GGA-PBEsol run on Ca5Ag in P4/mmm, (110) surface, 5.3 Å film finished: surface energy = 0.54 J/m2
GGA-PBEsol run on In2AlNAs2 in I-4m2, (100) surface, 7.9 Å film finished: surface energy = 0.66 J/m2
r²SCAN run on Y₂Ni₂O₇ in Fd3̄m, nitrogen incorporated on the oxygen sublattice (next to 2 Ni), 1/28 substitution finished: cell parameter a = 9.820 Å, mean dopant–neighbour distance over the 2 closest atoms = 1.841 Å, per-atom volume change ΔV/V_0 = 0.402 %
GGA-PBEsol run on hafnium(III) nitride in P6₃/mmc, (101̄0) face, 10.8 Å thick finished: surface energy = 2.42 J/m2
HSE run on CrTiHfN₃ in P3m1, neutral titanium vacancy defect, supercell size: 24 atoms (remark: not the ground state) finished: electronic density of states near the Fermi level (within about 0.4 eV) = 0.143 states/eV per atom, spin polarisation near the Fermi level = -4.09 %, total spin magnetic moment of the cell = 10.99 Bohr magnetons, largest atomic spin magnetic moment = 2.576 Bohr magnetons
AM05 run on orthorhombic lanthanum yttriate in Pnma, arsenic incorporated on the oxygen sublattice (4-fold site), 1/24 substitution finished: calculated largest E_g near the Fermi energy = 2.665 eV, calculated energy gap between occupied and unoccupied states = 0.000 eV
PET-OMat-S (machine-learned potential) run on Zr5TaIr2 in P-4m2 finished: volume = 19.4 Å³ per atom
r²SCAN run on rhombohedral neodymium oxide fluoride, (0001) face, 13.0 Å thick (remark: doubtful: the cell isn't fully relaxed) finished: surface energy = 0.99 J/m2
r²SCAN run on CaCo₄As₂ in P4₂/mnm finished: formation energy from the elements = -0.35 eV atom⁻¹
vdW-DF-C09 run on Nb₄CoAs in P4/mcc, (101) face, 7.8 Å thick finished: vacuum work function = 3.84 eV
HSE run on L12 NbRu₃, silver incorporated on the niobium sublattice, 1/8 substitution finished: electronic density of states near the Fermi level (within about 0.4 eV) = 0.828 states/eV per atom
r2SCAN+D3(BJ) run on In3Se4 in R-3m, Fe substituting for In (3-fold site), 1 in 12 finished: largest atomic spin magnetic moment = 3.533 Bohr magnetons
HSE run on Y₂VAsO₈ in I4̄m2, neutral oxygen vacancy defect (next to 1 V), supercell size: 36 atoms finished: calculated largest E_g near the Fermi energy = 3.042 eV, calculated energy gap between occupied and unoccupied states = 1.907 eV
HISS run on HoAgTe₂ in P4̄2₁m finished: net magnetization = 1.00 μ_B/atom
GGA-PBEsol run on K₂CdAsH in P2₁/m, neutral hydrogen vacancy defect, supercell size: 30 atoms (remark: doubtful: it relaxed to a cell whose proportions differ from the given one's by over 8%) finished: total spin magnetic moment of the cell = 1 Bohr magnetons, largest atomic spin magnetic moment = 0.074 Bohr magnetons
r²SCAN run on A15 Mo₃Sn in Pm3̄n, platinum incorporated on the molybdenum sublattice, 1/24 substitution finished: substitution energy E_sub = 0.68 eV
r2SCAN+D3(BJ)-ATM run on barium titanium oxide in C2/m, (001) face, 6.0 Å thick finished: surface energy = 0.94 J/m2
LDA run on SrMg₂PtIn in I4mm (remark: doubtful: it includes the strain energy of another functional's geometry) finished: formation energy from the elements = -0.55 eV atom⁻¹
PBEsol+SOC run on PdNi4 in C2/m, (100) surface, 10.8 Å film finished: surface energy = 2.28 J/m2
r2SCAN+rVV10 run on Cu3V2O8 in P21/c (remark: not the ground state; doubtful: it includes the strain energy of another functional's geometry) finished: formation energy from the elements = -1.74 eV atom⁻¹
r²SCAN run on Hf₃Ti₂In, thin film exposing the (010) face, film thickness ca. 13 Å, Miller indices {110} in the underlying tetragonal lattice, Zr substitution at the outermost Ti positions finished: electronic density of states near the Fermi level (within about 0.2 eV) = 0.891 states/eV per atom, spin polarisation near the Fermi level = 6.41 %, largest atomic spin magnetic moment = 0.250 Bohr magnetons
rMS-RPBEl run on CaAu₂In₂ in I4/mmm, (100) face, 8.6 Å thick finished: vacuum work function = 3.73 eV
r²SCAN run on Na₂TlAs in P2₁/m, (010) face, 6.8 Å thick finished: electron affinity = 2.75 eV
r²SCAN run on AgAlSiS4 in I-4, Ga substituting for Al, 1 in 5 finished: cell parameter a = 5.721 Å, unit cell dimension c = 9.430 Å, mean dopant–neighbour distance over the 4 closest atoms = 2.291 Å, per-atom volume change ΔV/V_0 = 0.041 %
OFR2 run on LiAgAl2Sn2Se8 in Imm2 finished: median optical excitation energy = 4.043 eV
HISS run on ScZr2Zn5 in I4/mmm, (100) surface, 8.9 Å film finished: calculated band gap E_g = 0.00 eV
HSE run on SrPdBi2O6 in R3 finished: calculated largest E_g near the Fermi energy = 2.204 eV, calculated energy gap between occupied and unoccupied states = 2.204 eV
vdW-DF-C09 run on LiC₂HO₂ in P1̄, (010) face, 4.7 Å thick finished: electron affinity = 3.35 eV
PET-MAD-S 1.6 (machine-learned potential) run on Ta₂Nb₃VN₆ in P6̄m2, lead incorporated on the niobium sublattice (site 2 of 2), 1/12 substitution finished: substitution energy E_sub = 6.58 eV
r²SCAN run on Sr3Fe2GaO9 in P-3m1, V substituting for Fe, 1 in 6 finished: electronic density of states near the Fermi level (within about 0.4 eV) = 0.107 states/eV per atom, spin polarisation near the Fermi level = 64.32 %, total spin magnetic moment of the cell = 18 Bohr magnetons, largest atomic spin magnetic moment = 3.235 Bohr magnetons
HSE12s run on PtPd₅Ag₄ in P4/mmm, (110) face, 7.9 Å thick (remark: doubtful: it includes the strain energy of another functional's geometry) finished: surface energy = 1.15 J/m2
HSE run on CsCl-type PdAl, gallium incorporated on the palladium sublattice, 1/16 substitution finished: electronic density of states near the Fermi level (within about 0.4 eV) = 0.250 states/eV per atom